First-principles data

According to RPBE, Mg substituting for Al at the Σ3 (112)[1-10] symmetric tilt grain boundary in RuAl with the CsCl structure (one solute atom per 0.87 nm²) (remark: not checked against measurements) has a solute-induced change in the work of separation per solute atom in the Rice-Wang model, lowest-energy site on either fracture surface (negative = embrittling) of -0.64 eV.
At the HISS level, V_O + H near the interface of a-HfO2 on a-In2O3 (1.0 Å into the amorphous HfO2 from interface 1) (remark: one site in one model; not checked against measurements) shows a H binding energy at fixed charge state q = +1 (free-atom reference, positive = bound) of 3.27 eV.
According to HSE06 on r²SCAN geometries, the Si vacancy at the Si core of the Frank partial of vacancy type in SiC (silicon carbide) (P6_3mc, no. 186) (4H polytype, Burgers vector 1/4[0001], line along ⟨11-20⟩, fault plane (0001), lowest core structure found, one defect per 12.3 Å of line) (remark: the same calculation in r2SCAN missed its lab check in Si; a neighbour fills the vacancy at the core or in the bulk) has a segregation energy to the dislocation for charge state +1, sign chosen so that positive means attraction of 3.50 eV, a segregation energy to the dislocation for charge state +2, sign chosen so that positive means attraction of 3.38 eV, a segregation energy to the dislocation for charge state -1, sign chosen so that positive means attraction of 3.73 eV and a segregation energy to the dislocation for charge state -2, sign chosen so that positive means attraction of 4.00 eV.
At the transition-state theory on r²SCAN+rVV10 level, the etch step (*O)2SiF2 + ClF3(g) → (*O)SiF3 + *OClF2 (ClF3 breaking the Si-O back bond) on α-quartz SiO2(0001) with 9.7 F per nm² (1.44 nm² cell) (remark: this method missed its lab check on barriers; a lower path may exist) shows a log10 of the gas-surface reaction rate per open site in s⁻¹ at 1 Torr and 25 °C, gas phase as the initial state of -17.9, a log10 of the gas-surface reaction rate per open site in s⁻¹ at 1 Torr and 250 °C, gas phase as the initial state of -10.4, a log10 of the gas-surface reaction rate per open site in s⁻¹ at 1 Torr and 600 °C, gas phase as the initial state of -6.1, a common logarithm of the elementary-step rate constant in s⁻¹ at 25 °C, referenced to the adsorbed state of -11.8, a common logarithm of the elementary-step rate constant in s⁻¹ at 250 °C, referenced to the adsorbed state of -2.4 and a common logarithm of the elementary-step rate constant in s⁻¹ at 600 °C, referenced to the adsorbed state of 2.7.
At the transition-state theory on r²SCAN+rVV10 level, the reaction Ti-O + H2O → Ti-OH + H-O of one molecule with one Ti-O bond in TiO2 in non-crystalline form (at one 1.92 Å bond picked as typical, with the attacked Ti bonded to 6 O, and the leaving O to 3 Ti at angles of 97° and 155° to the bond) (remark: not checked against measurements; a learned potential made the glass; other bonds change too; the search is unsure in glasses with a metal; rough, as the saddle's unstable mode wasn't resolved; the attacked bond doesn't fully break; a higher saddle may lie on the way; no tunnelling or back reaction) shows a log10 rate coefficient (s⁻¹, molecule already at the bond, 400 °C) of 8.8, a log10 of the number of reactions per bond per second at 400 °C when equilibrated with the gas at 1 bar of -3.1, a log10 rate coefficient (s⁻¹, molecule already at the bond, 900 °C) of 10.7 and a log10 of the number of reactions per bond per second at 900 °C when equilibrated with the gas at 1 bar of 0.0.
According to r²SCAN+rVV10, Pca2₁ Hf0.5Zr0.5O2 with 6.25% Ce on the cation sites (clamped to the polar phase's (001) plane at 0% biaxial strain, in its own lowest orientation, one quasi-random Hf15Zr15Ce2O64 cell) has an effective coordination number (ECN) of O of 3.4 and a mean bond distance of O to its bonded neighbours of 2.145 angstrom.
At the r²SCAN+rVV10//rev-vdW-DF2 level, atomic H adsorbed on Mo(110) precovered with 1.7 C6H6 per nm² (1.75 nm² cell) (remark: the same calculation in rev-vdW-DF2 missed its lab check on clean surfaces) shows a formation energy with H2(g) as the reference state of -0.82 eV.
According to CCSD(T)//ωB97X-D3(BJ), the gas-phase dissociative electron attachment e⁻ + MoO(OMe) → Mo(OMe) + O⁻ (remark: not checked against measurements; some of this molecule's thresholds have a large triples correction) has a thermochemical threshold at 0 K of 5.50 eV.
According to HSE, Ga_Cu in cuprite (cuprous oxide) has a FWHM at 300 K of the luminescence from electron capture by a centre of charge +1 of 0.27 eV.
According to r²SCAN + harmonic transition-state theory, an O vacancy near the interface of monoclinic HfO2(001) on amorphous SiO2 (5.9 Å into the monoclinic HfO2 from interface 1, total charge 0, reaction: among the atoms of the O vacancy + H2, a step that breaks Hf-H, Hf-H and Hf-H and forms Hf-H and Hf-H) (remark: one path at one site in one model; a more direct path may be much lower; only H's modes are counted, with one too many at the saddle; no tunnelling; not checked against measurements) has a forward H/D kinetic isotope effect at 125 °C of 1.4 and a forward H/D kinetic isotope effect at 400 °C of 1.1.
At the harmonic transition-state theory on RPBE//rev-vdW-DF2 level, CCCHCHO* → CHCHCC* + O* on Cu(111) shows a log10 of the forward rate coefficient in s⁻¹ at 200 °C of -8.1, a log10 of the forward rate coefficient in s⁻¹ at 300 °C of -4.5, a log10 of the forward rate coefficient in s⁻¹ at 400 °C of -2.0 and a log10(k_rev/s⁻¹) at 300 °C, per site at unit coverages of 6.0.
According to dielectric-dependent range-separated hybrid r²SCAN, Ti_W with an adjacent S vacancy in freestanding single-layer 2H-WS2 (remark: depends on the cell's size; such values missed their lab check) has a (+/0) level relative to the valence band maximum of 0.23 eV, a (+/0) level's depth below the conduction band minimum of 2.70 eV and an ε(+1/0) − E_vac of -6.20 eV.